alpha-quartz SiO$_2$, hydrogen–boron complex ($\mathrm{H_{i}}$–$\mathrm{B_{Si}}$), charge -1, spin 1/2, about C1 symmetry, nucleus: O with 2 Si at 1.60 to 1.61 Å, 2.38 Å from the atom with the most spin / PBEsol on HSE06 geometries (remark: this charge is never the stable one) / a$_{iso}$(¹⁷O): -26.7 MHz / anisotropic ¹⁷O hyperfine coupling constant b (A∥ = a + 2b): -3.70 MHz / e²qQ/h for ¹⁷O: -5.30 MHz / net spin within the atom's Voronoi cell: 0.023 electrons
alpha-Al$_2$O$_3$ (0001) bearing 15.3 bridging OH per nm², with 10.2 OH per nm² replaced by F, periodic surface cell, 1.37 nm² in area / r2SCAN+rVV10 / mean QTAIM (Bader) atomic charge in the starting surface, surface Al subsequently bonded to 2 added F: 2.60 e / final-state mean Bader charge of surface aluminum bonded to 2 added F: 2.61 e / d$_{bb}$(Al–O), mean over intact back bonds, before modification, surface Al bonded to 2 added F: 1.900 Å / mean Al–O back-bond length after modification, intact back bonds of surface Al bonded to 2 added F: 1.885 Å
amorphous InGaZnO$_4$, O atom (bonded to 3 In and 1 Ga; 3.29 Å from the defect) at interstitial H (charge -1; as H on metal; nearest metals Zn at 1.7 Å, In at 1.9 Å, Zn at 2.4 Å, In at 3.1 Å and Ga at 3.5 Å) / HSE06 on r2SCAN geometries (remark: such values missed their lab check; a learned potential made the glass; usually not the lowest form at this charge; the sign means little, as η is near 1) / ¹⁷O quadrupolar coupling constant C_Q: -2.34 MHz
the reaction Ni(EtCp)* → Ni(cyclo[C(CHCH3)CHCHCHCH])* + H* on Ni(111) / harmonic transition-state theory on optB88-vdW//rev-vdW-DF2 (remark: the same calculation in rev-vdW-DF2 missed its lab check on barriers) / log10 k$_f$(200 °C) in s⁻¹: 5.0 / log10 k$_f$(300 °C) in s⁻¹: 6.4 / log10 k$_f$(400 °C) in s⁻¹: 7.3 / log10 of the backward rate constant in site⁻¹ s⁻¹ at 300 °C and unit coverages: 6.4
Si(100)-(2×1), with one H on each dimer atom, reaction Si-H* + Ti(NMe2)4 → Si-Ti(NMe2)3* + HNMe2 (ligand exchange on a hydrogen-ended surface), 1.18 nm² cell / r2SCAN+rVV10 (remark: not checked against measurements; a lower path may exist) / energy barrier measured from the adsorbed state: 0.59 eV / apparent barrier referenced to separated reactants: -0.04 eV / backward barrier from the adsorbed products: 0.29 eV / overall energy barrier including desorption (largest rise from any state to a later one): 0.59 eV
the reaction SiFI2* → SiFI* + I* on Si-terminated IrSi(011) (axes b < a < c) / optB88-vdW//rev-vdW-DF2 (remark: not checked against measurements) / reaction energy relative to isolated adsorbed species, without coadsorbate interactions: -0.66 eV
monoclinic HfO$_2$, hydrogen–nitrogen complex ($\mathrm{H_{i}}$–$\mathrm{N_{O}}$), charge state +2, at the O site coordinated by 3 Hf at 2.04–2.14 Å / DFT (r2SCAN) (remark: such values missed their lab check) / O 1s initial-state CLS (binding-energy scale, perfect-crystal reference) of one atom at a distance of 1.7 Å from the defect centre: 2.81 eV / O 1s initial-state CLS (binding-energy scale, perfect-crystal reference) of one atom at a distance of 2.3 Å from the defect centre: 0.28 eV / O 1s initial-state CLS (binding-energy scale, perfect-crystal reference) of one atom at a distance of 2.6 Å from the defect centre: 0.46 eV / initial-state O 1s core-level binding-energy shift relative to the perfect crystal, averaged over 2 atoms 2.7 Å from the defect center: 0.46 eV / O 1s initial-state CLS (binding-energy scale, perfect-crystal reference) of one atom at a distance of 2.8 Å from the defect centre: 0.73 eV / initial-state ΔBE(O 1s) w.r.t. perfect crystal (one atom at r = 3.0 Å from defect center, 3rd highest value of 3 site types at this r): 0.32 eV
the gas-phase reaction GeCl(NMe2)3 → GeCl(NMe2)2 + NMe2 / ωB97M-V//PBE0-D3(BJ) (remark: not checked against measurements) / DH_298 (bond dissociation enthalpy): 299.3 kJ/mol / ΔG$_{rxn}$ at 298 K and 1 bar: 239 kJ/mol / ΔG$_{rxn}$ at 500 K and 1 bar: 198 kJ/mol / ΔG$_{rxn}$ at 700 K and 1 bar: 157 kJ/mol
reaction Ru(acac)* → Ru(CH3C(O)CC(CH3)O)* + H* on Ru/Si-terminated CsCl-type RuSi(110), acac: acetylacetonate / optB88-vdW//rev-vdW-DF2 (remark: this method puts whole depositions too far uphill) / reaction energy relative to isolated adsorbed species, without coadsorbate interactions: 0.28 eV
otherwise clean Si(001)-2×1 with one P atom occupying the closest equivalent top site that is not bonded to the site, reaction SiH2* → SiH* + H* (decomposition of an adsorbed fragment; the group's H moves to a surface Si atom that is bonded to its site) bridging neighbouring atoms of two dimers in one row (Si and Si), slab model with a 2.36 nm² lateral cell / r2SCAN+rVV10 / ZPVE correction to the activation barrier: -0.10 eV
insizwaite (PtBi$_2$), structure optimized with r2SCAN / HSE06 + Boltzmann transport with a constant mean free path (remark: not checked against measurements; without dispersion, so weakly bound layers or chains may lie too far apart) / three-axis average of the transverse orbital MR at a field-mean free path product of 100 T nm: 4.4 % / three-axis average of the transverse orbital MR at a field-mean free path product of 1000 T nm: 140 % / longitudinal orbital MR ratio [ρ(B) − ρ(0)]/ρ(0) at Bℓ = 100 T nm, three-axis mean: 1.6 % / longitudinal orbital MR ratio [ρ(B) − ρ(0)]/ρ(0) at Bℓ = 1000 T nm, three-axis mean: 25 %
aqueous reaction of the HF$_2$⁻ ion with Y(OH)$_2$(H$_2$O)–OSi(OH)$_3$ (a molecular model of yttrium silicate) to cleave the Y–O linkage, 3 additional explicit water molecules, 1 M etchant, alternative to the lowest pathway found, incoming group binds to the metal first / LC-ωPBE-D3(BJ)/SMD//B3LYP-D4 (remark: this method missed its lab check; the metal has fewer neighbors than in many solids, so may react far more easily than its film; the metal may hold too few waters; ωB97M-V's barriers on metals are below measured ones; forms with a further bridge, which can be much lower, were left out) / maximum Gibbs energy rise from the reactants or any minimum to a later transition state at 25 °C: 42.3 kJ/mol
gas-phase reaction Zr(NMe2)4(PMe3) → Zr(NMe2)4 + PMe3 / ωB97M-V//PBE0-D3(BJ) (remark: not checked against measurements) / DH_298 (bond dissociation enthalpy): 49.7 kJ/mol / ΔG$_{rxn}$ at 298 K and 1 bar: -3 kJ/mol / ΔG$_{rxn}$ at 500 K and 1 bar: -40 kJ/mol / ΔG$_{rxn}$ at 700 K and 1 bar: -76 kJ/mol
amorphous Si$_3$N$_4$ surface with 4.3 NH$_2$ nm⁻² and 4.3 NH nm⁻², reaction N-H* + Si2H6 → N-SiH3* + SiH4, 1.16 nm² of surface per supercell / r2SCAN+rVV10 (remark: its edge-sharing tetrahedra may be unusually reactive; one patch of a glass that a learned potential made; the slab has a lower form) / newly formed Si-N bond length in the product: 1.72 Å
gas-phase dipolar dissociation e⁻ + AsCl → As⁺ + Cl⁻ + e⁻ / CCSD(T)//ωB97X-D3(BJ) (remark: not checked against measurements; an atom's spin-orbit lowering may be too small) / 0 K thermochemical threshold energy: 9.25 eV
amorphous 2:3:1 indium-gallium-zinc oxide, In atom (bonded to 5 O and 1 H; to 5 O without the defect; 2.17 Å from the defect) at an O vacancy holding two H (charge 0; as two H on metals; the missing O was bonded to 2 In, 1 Ga and 1 Zn; nearest metals In at 1.8 Å, Ga at 2.1 Å, Zn at 2.4 Å, In at 2.4 Å and In at 3.4 Å) / DFT (r2SCAN) (remark: such values missed their lab check, which had only other elements; a learned potential made the glass; the sign means little, as η is near 1) / ¹¹⁵In quadrupole coupling C_Q (eQV_zz/h): -178 MHz / η (EFG): 0.98
Σ13 (431)/[-111] symmetric tilt CSL boundary in an fcc Rh bicrystal / DFT-PBEsol (remark: not checked against measurements; the work of separation may be too high) / work of separation: 4.09 J/m²
hydroxylated MgO(111) at a bridging OH density of 13.1 nm⁻², reaction O-H* + SiMe3(NMe2) → O-SiMe3* + HNMe2 (first ligand exchange), slab model with a 0.91 nm² lateral cell / r2SCAN+rVV10 (remark: other bonds change too) / new Si-O bond length in the product: 1.62 Å
reaction Co(acac)2(g) + 2 SiH2Cl2(g) → CoSi2(s) + 3 C2H2(g) + 4 CO(g) + 4 H2(g) + 4 HCl(g), acac: acetylacetonate / ωB97M-V with measured sublimation enthalpies and rev-vdW-DF2's formation energy of the solid (remark: this method missed its lab check) / enthalpy of reaction at 298 K: 12.33 eV
amorphous 1:3:2 indium-gallium-zinc oxide, O atom (bonded to 1 In, 1 Ga and 1 Zn; 3.66 Å from the defect) at interstitial H (charge +1; as a hydroxyl; nearest metals Ga at 2.4 Å, In at 2.7 Å, In at 2.7 Å, Ga at 3.0 Å and Zn at 3.3 Å) / DFT (r2SCAN) (remark: not checked against measurements; a learned potential made the glass; without the cell's charged background, about 0.2 eV higher per unit of positive charge; with the core hole its sign may differ) / initial-state O 1s binding energy relative to the average for oxygen in the defect-free film: -0.29 eV / initial-state oxygen 1s core-electron binding energy minus that of the same atom without the defect: 0.15 eV
interstitial O in amorphous In-Ga-Zn oxide (In:Ga:Zn = 3:1:1), at a site where it rests at charge 0 as a peroxide ion, with O bonded to In at 2.16 Å, In at 2.19 Å, and O bonded to In at 2.16 Å, In at 2.19 Å, Zn at 2.48 Å / DFT (r2SCAN) (remark: a learned potential made the glass; not checked against measurements, and a related check on crystals missed; the RPA puts such levels lower in energy; one site in one model) / (0/-2) transition level below the conduction band: 0.59 eV
SiClF on Si-terminated tetragonal WSi$_2$(112) / r2SCAN+rVV10//rev-vdW-DF2 (remark: the same calculation in rev-vdW-DF2 missed its lab check) / formation energy relative to HF(g), SiH$_4$(g), HCl(g) and H$_2$(g): -2.85 eV
clean RuAl(110) surface, C atom (bonded to H and 2 C, and to Ru of the surface) of intact adsorbed acetylacetone (enol), θ = 1.00 nm⁻² / r2SCAN on r2SCAN+rVV10 geometries / ground-state partial charge on C from Bader analysis: -0.03 e / Bader charge on C in the core-hole state, including the charge of the hole: -1.21 e / number of electrons gained by the adsorbate on core-hole formation from Bader analysis, which overestimates the charge transfer: 0.79
fluorinated (111) facet of bixbyite In$_2$O$_3$ carrying 3.4 F per square nanometre, reaction In* + 3 F* + C2H6(g) → In vacancy + InF2(C2H5)(g) + HF(g) at a top In atom (originally bonded to 3 O and 3 F), periodic surface cell, 1.78 nm² in area / RPBE//r2SCAN+rVV10 (remark: r2SCAN+rVV10 missed its lab check on which materials etch) / overall ΔE per removed atom: 4.32 eV
reaction Pt(MeCp)(CH3)* → Pt(CH3)* + (MeCp)* on Pt(111) / RPBE//rev-vdW-DF2 / activation barrier relative to the adsorbed reactant: 0.57 eV
wz-GaN with a cation-site Nd concentration of 16.7%, zero pressure, single Ga$_{40}$Nd$_8$N$_{48}$ SQS realization, uniform (no nucleation or domain walls) switching through the layered hexagonal structure / r2SCAN+rVV10 (remark: this method missed its lab check; real films switch at far lower fields) / E$_c$,int from the path's maximum slope, forward direction: 32.1 MV/cm / intrinsic E$_c$ from the steepest slope of the path (backward): 31.7 MV/cm
surface reaction Ti(NH$_3$)I$_2$(ads) → Ti(NH$_2$)(HI)I(ads) on TiN(100) with N/Ti termination / optB88-vdW//rev-vdW-DF2 (remark: this method puts whole depositions too far uphill) / reaction energy relative to isolated adsorbed species, without coadsorbate interactions: 1.13 eV
the gas-phase ion-pair formation e⁻ + TaCl(NH2) → TaCl⁺ + NH2⁻ + e⁻ / r2SCAN-D4//ωB97X-D3(BJ) (remark: not checked against measurements; a ground state's spin is unsure) / 0 K thermochemical threshold energy: 11.42 eV
PtTl$_2$ (#140), structure optimized with r2SCAN / r2SCAN + Boltzmann transport with a constant mean free path (remark: not checked against measurements) / three-axis average of the transverse orbital MR at a field-mean free path product of 100 T nm: 2.9 % / three-axis average of the transverse orbital MR at a field-mean free path product of 1000 T nm: 76 % / longitudinal orbital MR ratio [ρ(B) − ρ(0)]/ρ(0) at Bℓ = 100 T nm, three-axis mean: 1.6 % / longitudinal orbital MR ratio [ρ(B) − ρ(0)]/ρ(0) at Bℓ = 1000 T nm, three-axis mean: 23 %
O on Bi's site in free-standing monolayer BiOCl / r2SCAN+rVV10 + spin-orbit coupling (remark: one charge is never the lowest in HSE06 (negative U); such values missed their lab check) / (+1/0) donor level above the valence band: -0.28 eV / (+1/0) donor level below the conduction band: 3.13 eV / ε(+1/0) − E$_{vac}$: -8.02 eV
Ir(100) slab with a single Ge-for-Ir substitution at 3.8 Å depth / BEEF-vdW on rescaled rev-vdW-DF2 geometries (remark: the same calculation in rev-vdW-DF2 missed its lab check on pure metals; the real surface reconstructs, unlike this one) / E$_f$(Ge_Ir) with respect to solid Ge and Ir: 0.52 eV
dissociative electron attachment to gas-phase GaCl$_3$(AsH$_3$) yielding GaCl$_2$(AsH$_3$)⁻ + Cl / r2SCAN-D4//ωB97X-D3(BJ) (remark: not checked against measurements) / 0 K thermochemical threshold energy: 1.54 eV